1. Si-C bond breaking by acid hydrolysis (H3O⁺, aqueous) in the Si(OH)F2-CH3 cluster model of a low-dielectric-constant organosilicate, 1 M etchant, 3 more waters treated explicitly, associative channel: ωB97M-V/SMD//B3LYP-D4 (remark: this method missed its lab check; in ωB97M-V/SMD it lies below a neighboring minimum, so is no barrier from that side; probably too high, as the hydronium must stay beside the bond) free energy of TS1 (Si–O formation with H transfer) relative to the isolated reactants at 25 °C 67.4 kJ/mol
2. the aqueous cleavage of the Si-Si bond of Si(SiH3)F2-SiH3 (a cluster model of silicon) by HF2⁻, 3 further explicit waters, etchant at 1 mol/L, associative path: LC-ωPBE-D3(BJ)/SMD//B3LYP-D4 (remark: this method missed its lab check; in ωB97M-V/SMD it lies below a neighboring minimum, so is no barrier from that side; the vibrations don't confirm a saddle) relative Gibbs energy of TS1 (Si-F formation, 25 °C, separated reactants taken as zero) 21.0 kJ/mol
3. cleavage of the Ge–O bond in GeH3-OH by aqueous HF, 1 M etchant, 3 more waters treated explicitly, associative channel: LC-ωPBE-D3(BJ)/SMD//B3LYP-D4 (remark: this method missed its lab check; in ωB97M-V/SMD it lies below a neighboring minimum, so is no barrier from that side) ΔG(separated reactants → TS1) for Ge-F formation with 2 H transfers at 25 °C 64.0 kJ/mol, ΔG‡ of TS2 (2 H transfers) measured from the separated reactants at 25 °C 63.6 kJ/mol
4. water attack facilitated by H3PO4(aq) on the SiN_x model cluster SiF3-NH2 with rupture of the Si–N bond, 1 M etchant, 3 more waters treated explicitly, associative channel: PBE0-D3(BJ)/SMD//B3LYP-D4 (remark: this method missed its lab check; no saddle was found, so a constrained structure stands in for it) relative Gibbs energy of TS1 (Si-O formation, 25 °C, separated reactants taken as zero) 29.7 kJ/mol
5. aqueous cleavage of the Si-N bond of SiF3-NHSiH3 (a cluster model of silicon nitride) by water (helped by acetic acid), 1 M etchant, 3 more waters treated explicitly, associative channel: r2SCAN-D4/SMD//B3LYP-D4 (remark: this method missed its lab check; no saddle was found, so a constrained structure stands in for it) relative Gibbs energy of TS1 (Si-O formation, 25 °C, separated reactants taken as zero) 25.3 kJ/mol, Gibbs free energy of the fourth transition state (Si-N bond cleavage) relative to the separated reactants at 25 °C -9.9 kJ/mol
6. aqueous cleavage of the Ge-Ge bond of GeH3-GeH3 (a cluster model of germanium) by F⁻, direct mechanism with no adduct intermediate, 3 additional explicit waters, etchant concentration 1 mol/L: LC-ωPBE-D3(BJ)/SMD//B3LYP-D4 (remark: this method missed its lab check; no saddle was found, so a constrained structure stands in for it) Gibbs free energy change from the isolated reactants to the first transition state, where the germanium–fluorine bond forms and the germanium–germanium bond breaks, at 25 °C 155.9 kJ/mol, ΔG_TS2 relative to the free reactants (Ge-O bond forming, T = 25 °C) 157.1 kJ/mol
7. cleavage of the Ge–O bond by aqueous HF2⁻ in the GeF3-OGe(OH)3 cluster model of GeO2, 1 M etchant, 3 more waters treated explicitly, associative channel: r2SCAN-D4/SMD//B3LYP-D4 (remark: this method missed its lab check; no saddle was found, so a constrained structure stands in for it; in ωB97M-V/SMD it lies below a neighboring minimum, so is no barrier from that side) free energy of TS1 (Ge–F formation with H transfer) relative to the isolated reactants at 25 °C 3.0 kJ/mol
8. reaction of F⁻ with the Si(SiH3)3–Cl cluster model of halogen-etched Si that breaks the Si–Cl bond in water, 1 M etchant, 4 more waters treated explicitly, associative channel: r2SCAN-D4/SMD//B3LYP-D4 (remark: this method missed its lab check; no saddle was found, so a constrained structure stands in for it) relative Gibbs energy of TS1 (Si-F formation, 25 °C, separated reactants taken as zero) 28.1 kJ/mol, G_rel(TS2) at 25 °C (Si–Cl bond rupture, isolated reactants = 0) 22.9 kJ/mol
9. the aqueous oxidation of the Ge-Ge bond of Ge(GeH3)2F-GeH3 (a cluster model of germanium) by HO2⁻, 3 further explicit waters, etchant at 1 mol/L, multistep oxidation: ωB97M-V/SMD//B3LYP-D4 (remark: this method missed its lab check; no saddle was found, so a constrained structure stands in for it; in ωB97M-V/SMD it lies below a neighboring minimum, so is no barrier from that side) relative Gibbs energy of TS1 (Ge-O formation, 25 °C, separated reactants taken as zero) 15.5 kJ/mol
10. the aqueous oxidation of the Ge-Sn bond of GeF3-SnH3 (a cluster model of GeSn) by peracetic acid, 3 further explicit waters, etchant at 1 mol/L, multistep oxidation: ωB97M-V/SMD//B3LYP-D4 (remark: this method missed its lab check; no saddle was found, so a constrained structure stands in for it) relative Gibbs energy of TS1 (Sn-O formation, 25 °C, separated reactants taken as zero) 40.7 kJ/mol
11. cleavage of the Ge–H bond in the SiGe cluster model GeH(SiH3)F–H by HF in aqueous solution, 1 M etchant, 3 more waters treated explicitly, associative channel: ωB97M-V/C-PCM//B3LYP-D4 (remark: this method missed its lab check; in ωB97M-V/SMD it lies below a neighboring minimum, so is no barrier from that side) ΔG(separated reactants → TS1) for Ge-F formation with 2 H transfers at 25 °C 46.7 kJ/mol
12. Si–H bond-breaking reaction of SiH(GeH3)F–H, a cluster model for SiGe, with HF2⁻(aq), 1 M etchant, 3 more waters treated explicitly, associative channel: PBE0-D3(BJ)/SMD//B3LYP-D4 (remark: this method missed its lab check; in ωB97M-V/SMD it lies below a neighboring minimum, so is no barrier from that side) free energy of TS1 (Si–F formation with H transfer) relative to the isolated reactants at 25 °C 27.5 kJ/mol